Simulation summary

An N atom (bonded to 2 H and C, and to Mo of the surface) of intact adsorbed BuNH2 on bare Mo(110) (coverage 0.89 per nm²) was studied in PBEsol ΔSCF on r²SCAN+rVV10 geometries (remark: not checked against measurements), where its core-level N 1s binding-energy shift (relative to N bonded to 2 H and C in gaseous BuNH2, after adding the adsorbate-free surface's work function) equals -0.09 eV.